DFT results

1. amorphous Ag24Ge5Sb5Se66: r2SCAN+rVV10 (remark: a learned potential made the glass) density (d) 5.778 g/cm³, Young modulus 28.0 GPa, average atomic coordination 3.57, average bond length 2.621 Å, formation energy E_f -0.0406 eV atom⁻¹
2. amorphous Si-N-H (42 at.% N and 15 at.% H, balance Si, 2.571 g/cc): r2SCAN (remark: a learned potential made the glass) ε(0) 8.48
3. amorphous La₀.₅₄Al₀.₂₆Si₀.₂O₁.₆: HSE06 (remark: a learned potential made the glass) calculated band gap E_g including band-tail states 5.34 eV
4. amorphous Ni₀.₄₄Co₀.₃₄B₀.₂₂: r2SCAN (remark: a learned potential made the glass) density (d) 8.293 g/cm³, average atomic coordination 11.9, average bond length 2.384 Å, formation energy E_f -0.00131 eV atom⁻¹
5. amorphous Hf₀.₅₆Ti₀.₂₄Sr₀.₂O₁.₈: r2SCAN+rVV10 (remark: a learned potential made the glass) density (d) 6.991 g/cm³, Young modulus 112 GPa, average cation coordination number 6.18, average bond length 2.177 Å, formation energy E_f -3.59 eV atom⁻¹
6. amorphous Ge15As9Se50Te26: r2SCAN+rVV10 (remark: a learned potential made the glass) density (d) 4.666 g/cm³, Young modulus 16.0 GPa, average atomic coordination 2.42, average bond length 2.485 Å, formation energy E_f -0.0605 eV atom⁻¹
7. amorphous Ag22In11Se67: r2SCAN+rVV10 (remark: a learned potential made the glass) density (d) 5.845 g/cm³, Young modulus 28.8 GPa, average bond length 2.647 Å, formation energy E_f -0.131 eV atom⁻¹
8. amorphous Hf₀.₉₂Si₀.₀₈O₂: r2SCAN (remark: a learned potential made the glass) ε(0) 18.1
9. amorphous silicon magnesium lanthanum oxynitride (Mg/(Si+Mg+La) = 0.24, La/(Si+Mg+La) = 0.23, N/(N+O) = 0.53): r2SCAN (remark: a learned potential made the glass) ε(0) 14.6
10. amorphous Co₀.₃₉Fe₀.₃₆Ta₀.₁₇B₀.₀₈: r2SCAN (remark: a learned potential made the glass) density (d) 10.33 g/cm³, average atomic coordination 12.3, average bond length 2.572 Å, formation energy E_f 0.0468 eV atom⁻¹
11. amorphous Si₀.₃₅Te₀.₆₅: r2SCAN with HSE06's shift (remark: a learned potential made the glass; this method failed a lab check: Tauc gap, between like materials) calculated Tauc optical gap 1.12 eV
12. amorphous silicon magnesium oxynitride (Mg/(Si+Mg) = 0.23, N/(N+O) = 0.32): r2SCAN with HSE06's shift (remark: a learned potential made the glass) calculated Tauc optical gap 5.77 eV, n at 633 nm 1.704
13. amorphous Ge45Sb18Te37: r2SCAN with HSE06's shift (remark: a learned potential made the glass) n at 1550 nm 4.907
14. amorphous silicon yttrium oxynitride (Y/(Si+Y) = 0.39, N/(N+O) = 0.52): r2SCAN (remark: a learned potential made the glass) ε(0) 13.1
15. amorphous silicon boron lanthanum oxynitride (B/(Si+B+La) = 0.27, La/(Si+B+La) = 0.08, N/(N+O) = 0.24): r2SCAN (remark: a learned potential made the glass) ε(0) 6.38
16. amorphous silicon zirconium oxynitride (Zr/(Si+Zr) = 0.07, N/(N+O) = 0.71): r2SCAN+rVV10 (remark: a learned potential made the glass) density (d) 3.089 g/cm³, Young modulus 182 GPa, average cation coordination number 4.16, average bond length 1.761 Å, formation energy E_f -1.57 eV atom⁻¹